Crystal, Space group, Functional, Real relative permittivity (n² − k²) at 633 nm, Im(ε) at 633 nm
AlLaMg₂, Cmcm, r²SCAN, -9.2, 27
NbC, P63/mmc, r²SCAN, -2.2, 15
CuPd₂Pt₄, C2/m, r²SCAN, -22, 22
Ti4C2SbS, P-6m2, r²SCAN, -3.2, 19
Al₄Cu₃La₂Pd, P4̄m2, r²SCAN, -5.7, 12
IrLa₂Mg₄Pt, Amm2, r²SCAN, -0.75, 20
Au₅GeMg₆, Cmmm, r²SCAN, -29, 13
B2 LaMg, Pm-3m, r²SCAN, -9.7, 18
BCa₂Rh, R3m, r2SCAN+rVV10, -2.2, 13
Ca₂In, P6₃/mmc, r²SCAN, -7.7, 15
Ag₅Br₈Na, I4̄, r2SCAN+rVV10, 1.9, 0.69
Ca2NiAuN, P4/mmm, r²SCAN, 2.6, 12
LaN₄Nb₂, Cmcm, r²SCAN, 11, 9.8
B₂Rh₇Sr₃, R3̄m, r²SCAN, -8.3, 14
Co4BP3, Pm, r²SCAN, 12, 21
S₈SbTa₃, P6₃mc, r²SCAN, 6.2, 12
Sc2Zn2In, Cmmm, r²SCAN, -1.2, 14
GaSnSr₂, P2₁/m, r²SCAN, 7.2, 18
Sb₃Se₄, C2/m, r2SCAN+rVV10, 13, 24
CaLaNi₂Sb₂, P6₃/mmc, r²SCAN, -0.09, 13
PtSn₂Sr, Immm, r²SCAN, -0.24, 14
B₄Ca₃N₃Ni₄, I4/mmm, r²SCAN, 4.5, 12
Al₂Au₃Pd₂, C2/m, r²SCAN, -12, 10
AlMg₄Zn₂, R3̄m, r²SCAN, -28, 23